Computed values

[r²SCAN with HSE06 band edges] CaAl2 deposited on Si(001) (remark: this method failed its lab check): Schottky barrier Φ_n = 0.22 eV, Schottky barrier Φ_p = 0.90 eV